{"formula": "PdCaO3", "sg": "#62", "xc": "r²SCAN", "Pd–O nearest-neighbor distance [Å]": 2.01, "Ca–O nearest-neighbor distance [Å]": 2.27}
{"formula": "Y2GeSe4", "sg": "#227", "xc": "r2SCAN+rVV10", "Ge–Se nearest-neighbor distance [Å]": 2.67, "Y–Se nearest-neighbor distance [Å]": 2.86}
{"formula": "stillwellite-type NdSiBO5", "sg": "#144", "xc": "r²SCAN", "B–O nearest-neighbor distance [Å]": 1.44, "Si–O nearest-neighbor distance [Å]": 1.60, "Nd–O nearest-neighbor distance [Å]": 2.39}
{"formula": "Ga4LaCa3", "sg": "#123", "xc": "r²SCAN", "Ca–Ga nearest-neighbor distance [Å]": 3.15, "La–Ga nearest-neighbor distance [Å]": 3.23}
{"formula": "NpY3Tl4Se8", "sg": "#166", "xc": "r2SCAN+rVV10", "Y–Se nearest-neighbor distance [Å]": 2.87, "Np–Se nearest-neighbor distance [Å]": 2.92, "Tl–Se nearest-neighbor distance [Å]": 3.26}
{"formula": "Sn3Mg6Ca2", "sg": "#189", "xc": "r²SCAN", "Mg–Sn nearest-neighbor distance [Å]": 2.81, "Ca–Sn nearest-neighbor distance [Å]": 3.54}
{"formula": "GaPtSi", "sg": "#216", "xc": "r²SCAN", "Pt–Ga nearest-neighbor distance [Å]": 2.53, "Pt–Si nearest-neighbor distance [Å]": 2.53}
{"formula": "Fe3Se4", "sg": "#2", "xc": "r²SCAN", "Fe–Se nearest-neighbor distance [Å]": 2.37}